Simulation summary

rev-vdW-DF2 gives CCCHCHCC adsorbed on Rh(100) (remark: this method missed its lab check) a formation energy referenced to gas-phase CH4 and H2 of 5.96 eV.

r²SCAN gives near-interface N_O in an a-Al2O3/a-InGa3Zn2O8 stack (5.2 Å into the amorphous Al2O3 from interface 1, at a site bonded to 4 Al, Fermi level at the VBM of amorphous InGa3Zn2O8, against N2 molecules and O2 molecules) (remark: one site in one model; not converged with the cell's size; not checked against measurements) a ΔHf (q = +1) of 4.47 eV.

r2SCAN+rVV10//rev-vdW-DF2 gives Ir(C2H4)2 adsorbed on the Ir(100) surface (remark: the same calculation in rev-vdW-DF2 missed its lab check; a bond is so stretched that an adsorbate may be little more than its pieces) a formation energy E_f with respect to solid iridium and gaseous CH4 and H2 of 2.22 eV.

HSE gives a near-interface oxygen interstitial in SiO2/4H-SiC(11-20) (1.1 Å into the 4H-SiC from interface 2, bonded to 2 Si at charge 0, bonded to 2 Si at charge -2, Fermi level at the VBM of 4H-SiC, against O2 molecules) (remark: one site in one model; its rebonding leaves an atom further out short of a bond; its depth differs with its charge; not checked against measurements) a ΔHf (q = -1) of 2.30 eV.

RPBE//rev-vdW-DF2 gives SiIN(C(CH3)(NCH3))(CH3) adsorbed on Ni/Si-terminated NiSi(010) (axes b < a < c) (remark: the same calculation in rev-vdW-DF2 missed its lab check) a formation energy relative to CH4(g), NH3(g), SiH4(g), HI(g) and H2(g) of 3.70 eV.

r2SCAN+rVV10//rev-vdW-DF2 predicts that Al(CH3)2 adsorbed on Al-terminated RuAl(100) precovered with 11.2 CO per nm² (1.07 nm² cell) (remark: the same calculation in rev-vdW-DF2 missed its lab check on clean surfaces; the layer rearranges into a higher form than its reference, and a lower one may exist; an adsorbed state may be short-lived) has a formation energy E_f with respect to solid aluminum and gaseous CH4 and H2 of 1.93 eV.

RPBE//rev-vdW-DF2 gives Sc(cyclo[CCHCHCHCH]) adsorbed on Al/Sc-terminated Al3Sc(111) precovered with 6.9 Sc per nm² (periodic surface cell of 1.16 square nanometres) (remark: the same calculation in rev-vdW-DF2 missed its lab check on clean surfaces) a formation energy E_f with respect to solid scandium and gaseous CH4 and H2 of 4.79 eV and a ΔE_ads relative to the clean surface (positive = weaker adsorption) of -0.71 eV.

optB88-vdW//rev-vdW-DF2 predicts that SiH3SiH2SiH2 adsorbed on Co/Si-terminated CoSi(100) precovered with 1.9 (Cp) per nm² (1.56 nm² cell) (remark: the same calculation in rev-vdW-DF2 missed its lab check on clean surfaces; an adsorbate has partly split) has a formation energy referenced to gas-phase SiH4 and H2 of -2.69 eV.

HISS predicts that a Si vacancy near the interface of Si2N2O on Si(001) (5.0 Å into the Si from interface 2, at a site bonded to 4 Si, Fermi level at the VBM of Si, against Si) (remark: one site in one model; a nearby site is lower; a lower state of another sort isn't counted; the carrier is trapped on other atoms nearby; not checked against measurements) has a ΔHf (q = -2) of 6.68 eV.

rev-vdW-DF2 gives RhCl on the Al/Rh-terminated (110) surface of RhAl at an initial Cl coverage of 4.0 atoms nm⁻² (periodic surface cell of 1.01 square nanometres) (remark: this method missed its lab check on clean surfaces) a formation energy E_f with respect to solid rhodium and gaseous HCl and H2 of 0.01 eV and a ΔE_ads relative to the clean surface (positive = weaker adsorption) of 0.16 eV.

RPBE//rev-vdW-DF2 predicts that Hf(HN(CH3)2)(N(CH3)2)Cp(NH) adsorbed on Hf/N-terminated HfN(100) (remark: the same calculation in rev-vdW-DF2 missed its lab check; some starts fell apart, so it may be short-lived) has a formation energy taking Hf(s), CH4(g), NH3(g) and H2(g) as the reference states of 9.07 eV.

r2SCAN+rVV10//rev-vdW-DF2 gives O adatom on Mo(321) precovered with 2.7 CH2CHCH2 per nm² (periodic surface cell of 1.11 square nanometres) (remark: the same calculation in rev-vdW-DF2 missed its lab check on clean surfaces) a formation energy referenced to gas-phase H2O and H2 of -1.82 eV and a ΔE_ads relative to the clean surface (positive = weaker adsorption) of 0.13 eV.

r2SCAN+rVV10//rev-vdW-DF2 predicts that N_ad on acac/Ru(0001) with an acac areal density of 2.5 nm⁻² (1.59 nm² cell, acac: acetylacetonate) (remark: the same calculation in rev-vdW-DF2 missed its lab check on clean surfaces) has a formation energy referenced to gas-phase NH3 and H2 of -0.08 eV.

r2SCAN+rVV10//rev-vdW-DF2 gives Al(CH3CH(CH2)CH3)(CH3)(ads) on Al-terminated ZrAl3(110) in the D0₂₃ structure (remark: the same calculation in rev-vdW-DF2 missed its lab check; some starts fell apart, so it may be short-lived) a formation energy E_f with respect to solid aluminum and gaseous CH4 and H2 of 2.61 eV.

r²SCAN predicts that O_i defect in amorphous Ga-Zn oxide, cation ratio Ga:Zn = 1:5 (at a site where it rests at charge 0 as a peroxide ion, with O bonded to Ga at 1.93 Å, Zn at 2.03 Å, Zn at 2.18 Å, and O bonded to Zn at 2.07 Å, Ga at 2.25 Å, Fermi level at the conduction band minimum, against ½O2) (remark: a learned potential made the glass; not checked against measurements, and a related check on crystals missed; a single hole may be bound too weakly; one site in one model; includes a lasting rearrangement of the glass) has a charged-state formation energy (q = -1) of -0.36 eV.

HISS gives interstitial hydrogen near the SiO2-on-Si0.75Ge0.25(110) interface, Si0.75Ge0.25 strained to Si (0.2 Å into the Si0.75Ge0.25 from interface 1, bonded to 1 Si at charge +1, bonded to 1 Si at charge -1, Fermi level at the VBM of Si0.75Ge0.25, against H2 molecules) (remark: one site in one model; not checked against measurements) a ΔHf (q = +1) of 0.29 eV.